Computed values

Crystal & Symmetry & Functional & Result \\
\hline
PuB$_2$H$_8$ & R-3m, no. 166 & DFT (r2SCAN) & Pu magnetic moment 5.02 Bohr magnetons \\
WCrNi14 & P4/mmm & DFT (r2SCAN) & W magnetic moment -0.03 Bohr magnetons; Cr magnetic moment -2.64 Bohr magnetons \\
RbTiSnCl6 & C2 & r2SCAN+U+rVV10 & Ti magnetic moment 0.83 Bohr magnetons \\
CoNi2Pd6 & Fmmm & DFT (r2SCAN) & Co magnetic moment 2.33 Bohr magnetons; Ni magnetic moment 1.06 Bohr magnetons \\